At the r2SCAN on HSE06 geometries level, a complex of gallium at the magnesium position and an interstitial hydrogen atom in B1 MgO (charge +1, spin 1/2, about C4v symmetry, nucleus: H with 1 O at 1.03 Å and 1 Ga at 1.70 Å, part of the defect and with the most spin) (remark: this charge is never the stable one) shows an isotropic ¹H hyperfine coupling a of 71.4 MHz, an axial ¹H hyperfine coupling b (A∥ = a + 2b) of 43.4 MHz and a net spin on the atom (in its Voronoi cell) of 0.256 electrons.
At the PBEsol on HSE06 geometries level, a complex of lanthanum at the hafnium position and an interstitial hydrogen atom in hafnon (HfSiO4) (charge +1, spin 1/2, about C1 symmetry, nucleus: H with 1 O at 0.99 Å and 1 La at 2.64 Å, part of the defect, 6.73 Å from the atom with the most spin) (remark: the defect's images may have set the spin's place) shows an isotropic ¹H hyperfine coupling a of 0.03 MHz, an axial ¹H hyperfine coupling b (A∥ = a + 2b) of 0.27 MHz and a net spin on the atom (in its Voronoi cell) of 0.000 electrons.
According to HSE06, a complex of nitrogen at the oxygen position and an interstitial hydrogen atom in A-La2O3 (charge -1, spin 1/2, on the O site with 6 La at a mean 2.73 Å, about C3v symmetry, nucleus: H with 1 N at 1.05 Å and 3 La at 2.38 Å, part of the defect and with the most spin) (remark: this charge is never the stable one) has an isotropic ¹H hyperfine coupling a of 0.01 MHz, an axial ¹H hyperfine coupling b (A∥ = a + 2b) of 10.2 MHz, a net spin on the atom (in its Voronoi cell) of 0.189 electrons, a net s spin on the atom (in its PAW sphere) of 0.001 electrons and a net p spin on the atom (in its PAW sphere) of 0.006 electrons.